A (10-11) slab of rhombohedral Ga2Ir2Ta2Zr (space group R-3m) (film thickness 7.4 Å) was studied in PET-OMat-S (machine-learned potential), where its E_surf equals 1.9 J/m².
Within HSE06, a (100) slab of tetragonal Pt8Ge (space group I4/mmm) (film thickness 4.1 Å) (remark: doubtful: it includes the strain energy of another functional's geometry) is found to have an E_surf of 2.1 J/m².
Within r2SCAN, the (110) surface of TaMn (space group Pm-3m) (6.4 Å film) is found to have an E_surf of 2.9 J/m².
A (010) slab of monoclinic Cd5S2Se2Te (space group Cm) (film thickness 8.6 Å) was studied in r2SCAN, where its E_surf equals 0.3 J/m².
Within WC, a (010) slab of monoclinic SnGaAu3 (space group P21/m) (film thickness 8.4 Å) (remark: doubtful: it includes the strain energy of another functional's geometry) is found to have an E_surf of 0.9 J/m².
The (11-20) surface of BaCaPt2Ga2 (space group P-3m1) (8.8 Å film) was studied in SevenNet-l3i5 (machine-learned potential), where its E_surf equals 0.6 J/m².
A (10-10) slab of hexagonal AlCo3Nb2 (space group P63/mmc) (film thickness 8.4 Å) was studied in HSE06 (remark: doubtful: it includes the strain energy of another functional's geometry), where its E_surf equals 2.8 J/m².
A (0001) slab of rhombohedral Ni3Se2 (film thickness 14.2 Å) was studied in LDA (remark: doubtful: it includes the strain energy of another functional's geometry), where its E_surf equals 1.6 J/m².
A (100) slab of tetragonal Cu2NiMn (space group I4/mmm) (film thickness 5.3 Å) was studied in HSE12s (remark: doubtful: it includes the strain energy of another functional's geometry), where its E_surf equals 1.3 J/m².
Within SevenNet-0 (machine-learned potential), a (010) slab of monoclinic WTi2 (space group P21/m) (film thickness 4.5 Å) is found to have an E_surf of 2.2 J/m².
Within HISS, a (101) slab of scheelite-type MoCaO4 (space group I41/a) (film thickness 9.5 Å) (remark: doubtful: it includes the strain energy of another functional's geometry) is found to have an E_surf of 0.6 J/m².
Within PET-OMat-S (machine-learned potential), a (010) slab of orthorhombic HfInAgS3 (space group Cmcm) (film thickness 7.5 Å) is found to have an E_surf of 0.2 J/m².
Within PBEsol, a (110) slab of tetragonal LaMg4Ca3 (space group P4/mmm) (film thickness 5.5 Å) is found to have an E_surf of 0.7 J/m².
A (11-20) slab of trigonal Cu2CaS2 (space group P-3m1) (film thickness 3.8 Å) was studied in r2SCAN, where its E_surf equals 0.6 J/m².
The (100) surface of Tl2PtCl5Br (space group I4mm) (13.8 Å film) was studied in HSE06, where its E_surf equals 0.1 J/m².
The (001) surface of PdGa (space group P213) (14.6 Å film) was studied in PET-OMat-S (machine-learned potential), where its E_surf equals 1.0 J/m².
Within PBEsol, a (010) slab of monoclinic LaAs2 (space group P21/c) (film thickness 6.8 Å) is found to have an E_surf of 0.7 J/m².
Within LDA, a (100) slab of monoclinic Nb2Ta2Ti (space group C2/m) (film thickness 6.7 Å) (remark: doubtful: it includes the strain energy of another functional's geometry) is found to have an E_surf of 3.1 J/m².
Within SCAN+rVV10, a (110) slab of cubic IrZrScMg (space group F-43m) (film thickness 4.7 Å) (remark: doubtful: it includes the strain energy of another functional's geometry) is found to have an E_surf of 1.4 J/m².
The (110) surface of Ru2AlSi (space group P4/mmm) (4.1 Å film) was studied in PBEsol, where its E_surf equals 2.5 J/m².
Within HSE06, a (100) slab of tetragonal Ta2TiHfGe2 (space group I4mm) (film thickness 3.8 Å) (remark: doubtful: it includes the strain energy of another functional's geometry) is found to have an E_surf of 2.4 J/m².
Within BEEF-vdW, a (110) slab of tetragonal Mn2TaHf (space group P4/mmm) (film thickness 6.5 Å) (remark: doubtful: it includes the strain energy of another functional's geometry) is found to have an E_surf of 2.6 J/m².
The (001) surface of InBr2 (space group Pnna) (15.5 Å film) was studied in MS1 (remark: doubtful: it includes the strain energy of another functional's geometry), where its E_surf equals 0.0 J/m².
Within SOGGA, the (010) surface of AuAg3 (space group C2/m) (8.6 Å film) (remark: doubtful: it includes the strain energy of another functional's geometry) is found to have an E_surf of 1.3 J/m².
The (001) surface of MgV4S8 (space group F-43m) (9.7 Å film) was studied in HSE06 (remark: doubtful: it includes the strain energy of another functional's geometry), where its E_surf equals 0.2 J/m².
Within r2SCAN, a (110) slab of monoclinic Sn2ZnSr (space group P21/m) (film thickness 9.8 Å) (remark: doubtful: the cells may differ in a second way, such as a distortion that only some of them made, so their differences needn't come from the stated change) is found to have an E_surf of 0.6 J/m².
A (010) slab of orthorhombic ordered Hg0.6Zn0.4Te (space group Imm2) (film thickness 11.2 Å) was studied in Stillinger-Weber (force field), where its E_surf equals 0.4 J/m².
A (110) slab of tetragonal Pt3Co2 (space group I4/mmm) (film thickness 5.7 Å) was studied in MACE-MPA-0 (machine-learned potential), where its E_surf equals 2.1 J/m².
Within r2SCAN+rVV10, a (010) slab of orthorhombic Cr2B (space group Fddd) (film thickness 3.6 Å) (remark: doubtful: it includes the strain energy of another functional's geometry) is found to have an E_surf of 3.9 J/m².
Within r2SCAN, a (100) slab of orthorhombic Zn3S2Te (space group Imm2) (film thickness 9.9 Å) is found to have an E_surf of 0.4 J/m².
The (110) surface of Ca5Pd4Ag (space group P4/mmm) (9.9 Å film) was studied in r2SCAN, where its E_surf equals 0.7 J/m².
Within SG4, the (010) surface of HgZnSe2 (space group Cm) (10.3 Å film) (remark: doubtful: it includes the strain energy of another functional's geometry) is found to have an E_surf of 0.2 J/m².